crystal	space group	measured	theory	result
wurtzite aluminum arsenide	-	AlAs (F-43m): band gap = 2.15 eV (300 K)	r2SCAN+rVV10	calculated band gap 2.08 eV
bismuth vanadate	Cmc2$_{1}$	-	G₀W₀@r2SCAN (with r2SCAN's spin-orbit coupling added)	calculated least direct gap by G0W0 with spin-orbit coupling 3.30 eV; calculated excess of the least direct gap over the band gap by G0W0 with spin-orbit coupling 0.10 eV
CdTlAs	R$\bar{3}$m	-	r2SCAN	net moment 0.00 μB/atom
LuZrCN	R3m	-	r2SCAN	net moment 0.00 μB/atom
YNiNbO$_{5}$	Pbam	-	r2SCAN+U	largest atomic moment 1.66 μB; magnetisation 0.00 T; lead of parallel spins over the best other order -4 meV per magnetic atom
Cs$_{4}$Ag$_{2}$TaVS$_{8}$	F222	-	HSE06	calculated band gap 2.53 eV
TiTa$_{7}$Fe$_{4}$Ir$_{6}$Sn$_{8}$	Pmm2	-	r2SCAN+DMFT at 600 K with a fixed double counting	magnetic ions' share of the states at the poorer edge of the gap by DMFT, taken as 0 if there is no gap or a wide band sets it 0.00 %
TiTcO$_{4}$	I4$_{1}$md	-	r2SCAN+U	bulk modulus 241 GPa